Calculated properties

At the Boltzmann equation in r2SCAN+U level, delafossite CuCoO2 [R-3m] (temperature: 300) shows a mean lattice thermal conductivity in r2SCAN+U at 300 K of 118.4 W/(m K), a lattice thermal conductivity in its worst direction at 300 K by the Boltzmann equation in r2SCAN+U of 117.08 W/(m K), a ratio of the best direction's lattice thermal conductivity to the worst's at 300 K by the Boltzmann equation in r2SCAN+U of 1.03, a mean width of the phonons, as a share of their frequency, at 300 K by the Boltzmann equation in r2SCAN+U of 1.1 % and a share of the lattice thermal conductivity that is tunnelling between modes at 300 K by the Boltzmann equation in r2SCAN+U of 0.0 %.

According to Boltzmann equation in r2SCAN+U, alpha-MnF$_{4}$ (temperature: 300) (remark: without scattering by spins) has a mean lattice thermal conductivity in r2SCAN+U at 300 K of 2.56 W/(m K) and a lattice thermal conductivity in its worst direction at 300 K by the Boltzmann equation in r2SCAN+U of 0.98 W/(m K).

At the Boltzmann equation in r2SCAN+U level, AlWO$_{4}$ [C2/m] shows a mean lattice thermal conductivity in r2SCAN+U at 300 K of 32.3 W/(m K).

At the Boltzmann equation in r2SCAN+U level, Sm$_{2}$CoAlO$_{6}$ [P2$_{1}$/c] shows a mean lattice thermal conductivity in r2SCAN+U at 300 K of 7.60 W/(m K), a share of the lattice thermal conductivity that is tunnelling between modes at 300 K by the Boltzmann equation in r2SCAN+U of 7 %, a lattice thermal conductivity in its worst direction at 300 K by the Boltzmann equation in r2SCAN+U of 7.03 W/(m K), a ratio of the best direction's lattice thermal conductivity to the worst's at 300 K by the Boltzmann equation in r2SCAN+U of 1.18 and a mean width of the phonons, as a share of their frequency, in r2SCAN+U at 300 K of 1.9 %.

At the Boltzmann equation in r2SCAN+U level, Na$_{2}$MgNi$_{3}$O$_{8}$ [C2/m] shows a mean lattice thermal conductivity in r2SCAN+U at 300 K of 10.7 W/(m K), a share of the lattice thermal conductivity that is tunnelling between modes at 300 K by the Boltzmann equation in r2SCAN+U of 4 %, a lattice thermal conductivity in its worst direction at 300 K by the Boltzmann equation in r2SCAN+U of 2.94 W/(m K), a ratio of the best direction's lattice thermal conductivity to the worst's at 300 K by the Boltzmann equation in r2SCAN+U of 4.97 and a mean width of the phonons, as a share of their frequency, at 300 K by the Boltzmann equation in r2SCAN+U of 1.2 %.